DFT results

optB88-vdW//rev-vdW-DF2 predicts that adsorbed Ni(CO)4 on Ni–Si-terminated NiSi(010) (lattice constants ordered b < a < c) (remark: the same calculation in rev-vdW-DF2 missed its lab check on binding energies) has an adsorption Gibbs free energy ΔG_ads(T, p) at T = 200 °C and p = 10 Pa, harmonic approximation of -0.08 eV, an adsorption Gibbs free energy ΔG_ads(T, p) at T = 300 °C and p = 10 Pa, harmonic approximation of 0.22 eV and an adsorption Gibbs free energy ΔG_ads(T, p) at T = 400 °C and p = 10 Pa, harmonic approximation of 0.51 eV.
HSE06 on r2SCAN+rVV10 geometries gives tetragonal ZrO2:Sc,Ta (P42/nmc, 3.12% Sc and 3.12% Ta relative to all cations) (stress-free, Zr30ScTaO64 SQS supercell, one configuration) (remark: not checked against measurements) a theoretical E_gap (counting any defect levels) of 5.56 eV.